DFT results

formula; symmetry; system; functional; remark; result
Ag3Sn; Pm-3m; Cd substituting for Ag, 1 in 24; r2SCAN meta-GGA; -; substitution energy -0.03 eV
ZrAuCu; -; (100)-cut slab, ca. 8 Å thick; WC; -; work function 3.54 eV
LuBiO3; Cc, #9; Sb-for-Bi substitution (3-fold site), site fraction 1/8; SG4; doubtful: it includes the strain energy of another functional's geometry; substitution energy -0.23 eV
ordered CdSe0.75Te0.25; R3m, #160; (11-20) slab, 6.6 Å thick film; DFT (PBEsol); -; electron affinity 4.07 eV
MnCr2TeO8; Cmmm, #65; (100) slab, 9.5 Å thick film; r2SCAN+rVV10; not the ground state; work function 5.89 eV
ordered Si0.5Ge0.25Sn0.25; Ama2, #40; -; r2SCAN meta-GGA; -; "lattice constant a 4.049 Å; lattice constant b 11.61 Å; lattice constant c 8.224 Å; density 4.251 g/cm³; mean distance to the nearest neighbour 2.458 Å; mean distance from Ge to its 4 nearest neighbours 2.491 Å"
ordered HfS0.2Se1.8; P3m1, #156; neutral O in an interstitial position, 45-atom cell, chemical potentials of the pure elements; DFT-LDA; doubtful: it includes the strain energy of another functional's geometry; formation energy -2.62 eV
SrMg5Te2Se4; C2, #5; -; DFT (PBEsol); -; mean electron effective mass 0.34 electron masses
PtPd2Te6; R-3, #148; (10-11) slab, 11.3 Å thick film; optPBE-vdW; -; work function 5.00 eV
BaMg2Ga6; Immm, #71; Sr-for-Ba substitution, site fraction 1/4; r2SCAN meta-GGA; -; substitution energy 0.14 eV
La2CoSiGe; Cm, #8; -; r2SCAN meta-GGA; -; "mean distance from Ge to its 2 nearest neighbours 2.496 Å; mean distance from Si to its 2 nearest neighbours 2.407 Å"
Rb2PtAs2; C2/c, #15; neutral Li in an interstitial position, 30-atom supercell; DFT-LDA; -; "net spin moment of the cell 0.950 μB; largest spin moment on one atom 0.189 μB"